Computed values

Compound & Symmetry & System & Functional & Result \\
\hline
ordered In$_{0.5}$Al$_{1.5}$O$_3$ & R32 & ordered, space group R3, 38% unlike pairs & DFT-PBEsol & density 5.081 g/cm³; mean distance to the nearest neighbour 1.896 Å; lattice constant a 4.964 Å; lattice constant c 26.81 Å \\
SrNbO2Se & P4/mmm & - & DFT (LDA) & density 5.794 g/cm³; mean distance to the nearest neighbour 2.296 Å; lattice constant a 4.046 Å; lattice constant c 5.104 Å; mean distance from the Se site to its 2 nearest neighbours 2.552 Å \\
YGaAlN$_3$ & I4mm & - & DFT-PBEsol & density 5.662 g/cm³; mean distance to the nearest neighbour 2.009 Å; lattice constant a 3.194 Å; lattice constant c 13.09 Å; mean distance from the Ga site to its first shell of neighbours 1.909 Å \\
HfW$_2$Si$_6$ & C222 & - & DFT (r2SCAN) & density 9.317 g/cm³; mean distance to the nearest neighbour 2.549 Å; lattice constant a 4.803 Å; lattice constant b 8.144 Å; lattice constant c 6.513 Å; mean distance from the W site to its 10 nearest neighbours 2.674 Å \\